{"formula": "Cl-modified α-Al2O3(0001) (O → 2 Cl, 2.9 nm⁻², from the bare surface)", "case": "recoil ejection of Cl from the surface, kick along the outward normal to the Cl atom, which has 2 Cl-Al bonds to the surface and lies 0.24 Å below the highest atom, 1.37 nm² cell at 0 K, one trajectory after a recoil of 7.816 eV", "xc": "r²SCAN molecular dynamics", "remark": "the fragment may still share charge with the slab where its flight was stopped", "vertical rise Δz of Cl at 8.36 fs [Å]": 0.53, "vertical rise Δz of Cl at 17.72 fs [Å]": 1.07, "vertical rise Δz of Cl at 26.6 fs [Å]": 1.51, "vertical rise Δz of Cl at 38.8 fs [Å]": 2.04, "vertical rise Δz of Cl at 52.81 fs [Å]": 2.58, "vertical rise Δz of Cl at 65.7 fs [Å]": 3.02}
{"formula": "initially bare NiAl(110), then modified (added Cl: 4.3 per nm²)", "case": "recoil ejection of Cl from the surface, kick along the outward normal to the Cl atom, which has 1 Cl-Ni and 1 Cl-Al bonds to the surface and is outermost, 0.92 nm² cell at 0 K, one trajectory after a recoil of 4.006 eV", "xc": "r²SCAN molecular dynamics", "vertical rise Δz of Cl at 13.01 fs [Å]": 0.59, "vertical rise Δz of Cl at 24.18 fs [Å]": 1.03, "vertical rise Δz of Cl at 39.81 fs [Å]": 1.56, "vertical rise Δz of Cl at 55.18 fs [Å]": 2.00, "vertical rise Δz of Cl at 76.79 fs [Å]": 2.53, "vertical rise Δz of Cl at 100.16 fs [Å]": 3.03}
{"formula": "free-OH-terminated a-SiO2, reconstructed, then dosed with HCl at 0.7 nm⁻²", "case": "recoil ejection of Cl from the surface, kick along the outward normal to the Cl atom, which has 1 Cl-Si bond to the surface and lies 0.33 Å below the highest atom, 1.45 nm² cell at 0 K, one trajectory after a recoil of 6.906 eV", "xc": "r²SCAN molecular dynamics", "remark": "a learned potential made the glass", "vertical rise Δz of Cl at 8.74 fs [Å]": 0.52, "vertical rise Δz of Cl at 17.74 fs [Å]": 1.01, "vertical rise Δz of Cl at 29.74 fs [Å]": 1.56, "vertical rise Δz of Cl at 41.74 fs [Å]": 2.01, "vertical rise Δz of Cl at 59.74 fs [Å]": 2.53, "vertical rise Δz of Cl at 80.74 fs [Å]": 3.03}
{"formula": "initially bare amorphous InGaZnO4 surface modified by 6.0 added HCl per nm²", "case": "recoil ejection of Cl from the surface, kick along the outward normal to the Cl atom, which has 1 Cl-Zn bond to the surface and lies 0.59 Å below the highest atom, 1.16 nm² cell at 0 K, one trajectory after a recoil of 5.093 eV", "xc": "r²SCAN molecular dynamics", "remark": "a learned potential made the glass", "vertical rise Δz of Cl at 10.3 fs [Å]": 0.53, "vertical rise Δz of Cl at 20.8 fs [Å]": 1.03, "vertical rise Δz of Cl at 32.8 fs [Å]": 1.54, "vertical rise Δz of Cl at 46.3 fs [Å]": 2.03, "vertical rise Δz of Cl at 62.8 fs [Å]": 2.54, "vertical rise Δz of Cl at 80.8 fs [Å]": 3.01}